When the reaction AsH2C(CH3)3(g) → AsHC(CH3)3* + H* (dissociative adsorption) at two bonded surface atoms (bare Si and bare Si) on otherwise H-covered Si(110) (1.25 nm² cell) is calculated with HSE06-D3(BJ)//r²SCAN+rVV10 (remark: r2SCAN+rVV10 missed its lab check on barriers), the activation energy from the adsorbed state is 0.64 eV, the apparent activation energy (TS relative to the separated reactants) is -0.85 eV and the barrier for the reverse reaction is 1.58 eV.
When the etch step (*NH)(*O)2SiF + HF(g) + H2O(g) → (*NH)(*O)SiF2 + *OH + H2O(g) (HF breaking the Si-O back bond, with H2O as the proton's relay; NH in place of one of the site's O neighbours) on OH-terminated SiO2(101) (α-cristobalite, single silanols, 4.9 OH nm⁻²) (in-plane cell area of 1.63 nm²) is calculated with rev-vdW-DF2//r²SCAN+rVV10 (remark: r2SCAN+rVV10 missed its lab check on barriers), the activation energy from the adsorbed state is 1.19 eV, the E(TS) − E(separated reactants) is -0.01 eV and the backward activation energy E_a,b (adsorbed products as reference) is 0.42 eV.